Simulation summary

Crystal	Symmetry	Theory	ρλ along the worst axis [×10⁻¹⁶ Ω m²]	Spin polarization of the current [%]
ZrNi2Ga2	P4/nmm	r2SCAN meta-GGA	32.1	15